Task: estimate the BEEF-vdW result for Pt incorporated on the Ir sublattice in Hf₃Ir₂CuAl₃ in No. 157 (1 in every 6 substituted).
Answer: density of states within about 0.4 eV of the Fermi level 0.364 states/eV per atom